BaZrV2O8 (barium zirconium vanadium oxide) (P-3m1) / HISS+SOC / theoretical energy band gap 5.45 eV
La2AgCu (Amm2) / DFT (LDA) / average DOS within approximately ±0.2 eV of the Fermi level 0.905 states/eV per atom / mean carrier speed at the Fermi energy 2.680 10⁵ m/s
BaAgGe (barium silver germanide) (P4/nmm) / DFT (PBEsol) / phonon-limited basal-plane resistivity at 300 K 59.44 uOhm cm / phonon contribution to the c-axis resistivity at 300 K 418.5 uOhm cm / EPC constant λ 0.752 / electron mean free path at 300 K 2.603 nm
A15 Nb3Au, +0.5% biaxial strain in the (110) plane / DFT (r2SCAN) (remark: without LO-TO splitting) / highest optical phonon frequency at Γ 213 cm⁻¹
Al2AsSb (P-4m2) / DFT (LDA) / transverse sound velocity v_t of the polycrystalline aggregate 2.920 km s⁻¹ / Θ_D (elastic) 329.9 K
MgCd2SeSTe (Cm), +3% biaxial strain in the (001) plane, other dimensions held / DFT (PBEsol) / ΔE vs. the undeformed cell 16.01 meV atom⁻¹ / mean in-plane stress (negative in compression) 2.847 GPa
Ga4SnAs2Se (I-42m) / hybrid DFT (HSE06) / unit-cell edge length a 5.823 angstrom / c-axis lattice parameter 11.78 angstrom / crystallographic density D_x 5.207 g/cc / avg. NN distance r_NN 2.511 angstrom / Ga–neighbour distance averaged over the 4 closest atoms 2.532 angstrom
Ga4AsBi3 (I-42m) / PET-OMAD-S (machine-learned potential) / volume per atom 29.2 Å3/atom
hexagonal WC (P-6m2), +6.75% shear strain between [0001] and [11-20] / GW (G₀W₀@PBEsol) / average DOS within approximately ±0.2 eV of the Fermi level 0.130 states/eV per atom
CsNa5Bi2 (P3m1) / DFT (PBEsol) / theoretical energy band gap 0.00 eV
W2SiGe (P2/m) / PET-OMAD-S (machine-learned potential) / softest optical mode frequency at q = 0 (negative if unstable) -124.6 cm⁻¹
BeZnPbTe3 (beryllium zinc lead telluride) (Cc) / SevenNet-l3i5 (machine-learned potential) / ΔH_f -0.33 eV/atom
AlAg2InO4 (aluminum silver indium oxide) (P-3m1) / DFT (r2SCAN) (remark: without LO-TO splitting) / highest optical phonon frequency at Γ 701 cm⁻¹
ZrSi2C3 (Imm2), +1.5% uniaxial strain along [010] / DFT (PBEsol) / softest optical mode frequency at q = 0 (negative if unstable) 169.9 cm⁻¹
Sr2LiO2Br (R-3m) / DFT (PBEsol) / theoretical smallest valence-to-conduction band gap at the same k-point 3.333 eV
Si3Sb4 (Fd-3m) / PBEsol+D3(BJ) / average DOS within approximately ±0.4 eV of the Fermi level 0.575 states/eV per atom